Task: estimate the PET-OMat-S (machine-learned potential) result for Cd replacing Au (Cd_Au) in α-TiAu (on 1 of 16 sublattice sites).
Answer: ΔE_sub 0.81 eV

Q: What does SG4 give for Sn replacing Zn (Sn_Zn) in Sc₄Ru₂ZnGa (R3̄m) (on 1 of 4 sublattice sites) (remark: doubtful: it includes the strain energy of another functional's geometry)?
A: The ΔE_sub is -0.49 eV.

Q: What does HSE06 give for the (112̄0) surface of YbZn₂As₂ (P3̄m1) (film thickness 4.1 Å)?
A: The calculated direct gap E_g,dir is 1.841 eV.

Q: What does r2SCAN give for the (101) surface of Mn5ZnGa4 (P4/mmm) (7.9 Å film)?
A: The surface formation energy is 1.49 J m⁻².

Q: What does HSE06 give for the (100) surface of Pd₈Cu₃ (C2/m) (film thickness 8.3 Å)?
A: The calculated energy gap is 0.00 eV.

Q: What does PET-OMAD-S (machine-learned potential) give for the (100) surface of Na₂MgSnSe₄ (I4̄) (film thickness 13.8 Å) (remark: doubtful: the cells may differ in a second way, such as a distortion that only some of them made, so their differences needn't come from the stated change)?
A: The surface formation energy is 0.28 J m⁻².

Q: What does PBEsol give for a neutral vacancy on the O sublattice (V_O) (site 3 of 4) in monazite-type CaSO₄ (24-atom supercell, elemental reference states)?
A: The energy of formation is 2.83 eV.

Q: What does PET-OMAD-S+D3(BJ) (machine-learned potential) give for GeGaSbSe (P3m1) (remark: doubtful: it relaxed to a cell whose proportions differ from the given one's by over 8%)?
A: The volume per atom is 24.8 A^3/atom.

Q: What does MACE-MPA-0 (machine-learned potential) give for the (112̄0) surface of BaThSb₂ (R3̄m) (film thickness 9.2 Å)?
A: The surface formation energy is 0.73 J m⁻².

Task: estimate the HSE06 result for AlIn4GaP4As2 (Cm).
Answer: formation energy per atom -0.40 eV atom⁻¹

Q: What does vdW-DF give for a neutral Ir vacancy (next to 6 Al and 5 Cu) in Ir2Cu3Al3 (P3m1) (32-atom cell, from the pure elements) (remark: doubtful: it includes the strain energy of another functional's geometry)?
A: The energy of formation is 1.68 eV.

Task: estimate the MACE-MPA-0 (machine-learned potential) result for Nb replacing Si (Nb_Si) (6-fold site) in benitoite-type BaSi₄O₉ (on 1 of 8 sublattice sites).
Answer: ΔE_sub 0.54 eV